Simulation summary

We ran r2SCAN on Li5Al4 (space group C2/m) and found that its density of electronic states g(E) within roughly 0.4 eV on either side of the Fermi level is 0.145 states/eV per atom.
We ran revPBE+D3(BJ) on As$_2$Ca$_3$Hg$_3$P (space group P$\bar{6}$2m) (remark: doubtful: it includes the strain energy of another functional's geometry) and found that its mixing enthalpy with respect to P$\bar{6}$2m CaHgAs and P$\bar{6}$2m CaHgP is 0.509 meV per atom.
When a (10$\bar{1}$1)-oriented surface of tin arsenide Sn$_4$As$_3$ (space group R$\bar{3}$m) (film thickness 7.0 Å) is calculated with PBE, the density of electronic states g(E) within roughly 0.2 eV on either side of the Fermi level is 0.299 states/eV per atom.
We ran PBE on a film with its surfaces parallel to the (010) planes of ordered WGe$_{0.5}$Si$_{1.5}$ (~12 Å thick ({110} of the parent tetragonal lattice)) and found that its density of electronic states g(E) within roughly 0.2 eV on either side of the Fermi level is 0.564 states/eV per atom.
We ran PBEsol on orthorhombic zinc silicon nitride(100) (space group Pna2$_1$) (film thickness 10.5 Å) and found that its electron affinity χ is 3.56 eV.
When neutral $\mathrm{He_{i}}$ in CGe$_5$Si$_6$ (space group Cm) (supercell of 36 atoms) is calculated with r2SCAN, the maximum change in position of a host atom is 0.067 Å.
We ran PET-MAD-S 1.6 (machine-learned potential) on ordered Sc$_{0.25}$Al$_{0.75}$N (space group Pm$\bar{3}$m) and found that its mean atomic volume is 9.1 Å^3/atom.
We ran PBE on $\mathrm{La_{Sr}}$ in ordered Sr$_{0.5}$Ca$_{0.5}$TiO$_3$ (space group I$\bar{4}$2m) (1 out of 4) and found that its lattice constant a is 5.482 Å, its c-axis length is 7.885 Å, its average nearest-neighbor distance at the 12-coordinate dopant site is 2.730 Å and its relative change in volume per atom is 0.331 %.